Calculated properties

BaAl2HfO6 (space group Imm2) was studied in PBE, where its electron effective mass equals 1.57 m_0.
Within HSE06@PBE, NbKS₃ (space group R3m) is found to have a calculated bandgap of 1.45 eV.